Computed values

At the HSE06-D3(BJ)//r²SCAN+rVV10 level, the ligand transfer Cl* + Hacac → acac* + HCl, which hands acac to a top Cu atom (originally bonded to 3 Cl) on CuCl(110) (1.60 nm² cell) (remark: not checked against measurements; the whole slab distorted, so it may not be the real surface) shows an adsorption energy of the unreacted molecule (negative = exothermic) of -0.95 eV, a ΔE_rxn (separated reactants → adsorbed products, before desorption) of 1.25 eV and an energy change of reaction at infinite separation of reactants and products, using the lowest-energy form of the surface found of 0.88 eV.

At the rev-vdW-DF2//r²SCAN+rVV10 level, the etch step (*O)3Si(NH2) + H2O(g) → (*O)2Si(NH2)(OH) + *OH (H2O breaking the Si-O back bond) on OH-terminated SiO2(101) (α-cristobalite, single silanols, 4.9 OH nm⁻²) (1.63 nm² cell) (remark: not checked against measurements) shows an adsorption energy of the pre-reaction complex (negative if exothermic) of -0.53 eV, a ΔE_rxn from isolated reactants to product of 0.61 eV and a reaction energy ΔE at the best site identified (product minus isolated reactants) of -0.09 eV.

At the HSE06-D3(BJ)//r²SCAN+rVV10 level, the etch step (*Si)2(*SiBr)SiBr + HF(g) → (*Si)2(*SiBr)SiF + HBr(g) (HF replacing Br) on Si(100)-2×1 with the dangling bond of every dimer atom saturated by one Br (1.18 nm² cell) (remark: not checked against measurements) shows an adsorption energy of the pre-reaction complex (negative if exothermic) of -0.13 eV, a net energy change from isolated reactants to isolated products of 0.07 eV, a ΔE (separated reactants → adsorbed products) of -0.17 eV and a desorption energy of the gas-phase product of 0.25 eV.

According to ωB97M-V//r²SCAN+rVV10 with a CCSD(T) cluster correction, the etch step (*N)2(*NH)SiF + H2O(g) → (*N)2SiF(OH)···*NH2 (H2O adding across the Si-N back bond (to *NH)) on β-Si3N4(0001) terminated with 6.0 NH2/nm² and 6.0 NH/nm² (1.50 nm² cell) (remark: not checked against measurements) has an adsorption energy of the unreacted molecule (negative = exothermic) of -0.41 eV and a reaction energy referenced to the separated reactants of 0.68 eV.

According to HSE06-D3(BJ)//r²SCAN+rVV10, the etch step (*Ge)2(*SiH)GeH + NF2(g) → (*Ge)2(*SiH)Ge• + NHF2(g) (NF2• taking H) on (100)-oriented Si0.5Ge0.5 with a 2×1 surface whose dimer atoms each carry one H (1.22 nm² cell) (remark: not checked against measurements; one random arrangement of the alloy) has an adsorption energy of the pre-reaction complex (negative if exothermic) of -0.11 eV, a net energy change from isolated reactants to isolated products of -0.16 eV, a ΔE (separated reactants → adsorbed products) of -0.38 eV and a desorption energy of the gas-phase product of 0.22 eV.

At the HSE06-D3(BJ)//r²SCAN+rVV10 level, the reaction O-AlMe2* + H2O2 → O-AlMe(OMe)* + H2O (oxidant's insertion; following O-H* + AlMe3 → O-AlMe2* + CH4; the grafted Al is bonded to one O and one OH of the surface) on hydroxylated α-Al2O3(0001) with 15.3 bridging OH/nm² (1.37 nm² cell) (remark: not checked against measurements) shows a precursor-state adsorption energy before reaction (negative = bound) of -0.68 eV, an E(separated products) − E(separated reactants) of -4.01 eV, an energy change from the separated reactants to the separated products, at the energetically preferred site found of -4.17 eV, a ΔE_rxn from the separated reactants to the adsorbed products, prior to desorption of -4.71 eV and a desorption energy of the gaseous product of 0.70 eV.

According to ωB97M-V//r²SCAN+rVV10, the etch step COF2(g) → COF (on 1 O) + F (on 1 W) (COF2 breaking its C-F bond) on clean m-WO3(001) (1.08 nm² cell) (remark: not checked against measurements) has an adsorption energy of the unreacted molecule (negative = exothermic) of -0.77 eV and a reaction energy referenced to the separated reactants of -0.13 eV.

According to RPBE//r²SCAN+rVV10, the etch step *Zr + *OH + HCl(g) → *Zr-Cl + H2O(g) (HCl turning OH into H2O) on hydroxylated monoclinic ZrO2(001), with 7.5 bridging OH per nm² (1.07 nm² cell) (remark: not checked against measurements) has an adsorption energy of the pre-reaction complex (negative if exothermic) of 0.01 eV, a net energy change from isolated reactants to isolated products of -0.06 eV, a rxn energy (sep. reactants → sep. products, best site found) of 0.07 eV and a ΔE (separated reactants → adsorbed products) of -0.33 eV.

At the rev-vdW-DF2//r²SCAN+rVV10 level, the reaction O-HfCl3* + H2O → O-HfCl2(OH)* + HCl (co-reactant's ligand exchange; following O-H* + HfCl4 → O-HfCl3* + HCl; the grafted Hf is bonded to one O and one OH of the surface) on amorphous HfO2 with 6.7 OH/nm² (1.19 nm² cell) (remark: not checked against measurements; one patch of a glass that a learned potential made) shows a precursor-state adsorption energy before reaction (negative = bound) of -0.80 eV, an E(separated products) − E(separated reactants) of 0.36 eV, an energy change from the separated reactants to the separated products, at the energetically preferred site found of -0.01 eV, a ΔE_rxn from the separated reactants to the adsorbed products, prior to desorption of -0.09 eV and a desorption energy of the gaseous product of 0.45 eV.

According to rev-vdW-DF2//r²SCAN+rVV10, the reaction Ru(dmbd)(CO)3 → C9H9O3Ru* + H* (dissociative adsorption; dmbd = 2,3-dimethylbutadiene) on clean Pt(111) (1.07 nm² cell) (remark: not checked against measurements; its electronic state is in doubt) has a precursor-state adsorption energy before reaction (negative = bound) of -2.28 eV and an energy of reaction, from isolated reactants to product of -2.11 eV.

According to r²SCAN+rVV10, the reaction Al(CH3)3(g) + H* → Al(CH3)2* + CH4(g) (exchange with a surface group; the molecule's C atom bonds to the surface group's H atom, and the rest of the molecule stays on the surface) at a surface N atom on H/AlN(000-1) (H on three top atoms in four, 1.00 nm² cell) (remark: not checked against measurements) has a precursor-state adsorption energy before reaction (negative = bound) of -2.25 eV, an E(separated products) − E(separated reactants) of -1.67 eV, a ΔE_rxn from the separated reactants to the adsorbed products, prior to desorption of -1.86 eV and a desorption energy of the gaseous product of 0.19 eV.

According to RPBE//r²SCAN+rVV10, the reaction O-MoO2Cl* + H2O → O-MoO2(OH)* + HCl (co-reactant's ligand exchange; following O-H* + MoO2Cl2 → O-MoO2Cl* + HCl; the grafted Mo is bonded to one O and one OH of the surface) on amorphous InGaZnO4 with 6.9 OH/nm² (1.16 nm² cell) (remark: not checked against measurements; one patch of a glass that a learned potential made) has a precursor-state adsorption energy before reaction (negative = bound) of -0.47 eV, an E(separated products) − E(separated reactants) of 0.36 eV and an energy change from the separated reactants to the separated products, at the energetically preferred site found of 0.01 eV.